Calculated properties

When a sheet of ScCl3 [R-3] (3 layers) is calculated with LDA, the direction-averaged hole mass m_h (harmonic mean) is 4.121 m_0.

When the (010) surface of HfO2 [Pca21] (10.1 Å film) is calculated with rSCAN (remark: doubtful: it includes the strain energy of another functional's geometry), the surface energy per unit area is 2.1 J/m^2.